Simulation summary

Task: estimate the ωB97X-D3(BJ) result for the gas-phase oxidative addition Ru(CH3)Cp(CO) + H2O → RuH(CH3)Cp(OH)(CO) (remark: the path may end in a higher isomer of the product).
Answer: Hirshfeld charge on the Ru in the product 0.43 e